DFT results

interstitial H near the interface of SiO2 on relaxed Si0.75Ge0.25(001) (5.8 Å into the amorphous SiO2 from interface 2, bonded to 1 O at charge +1, bonded to 1 Si at charge -1) was studied in r2SCAN (remark: one site in one model; its depth differs with its charge; the same calculation in HSE06 missed its lab check), where its (+1/-1) charge transition level above the VBM of Si0.75Ge0.25 equals 0.19 eV.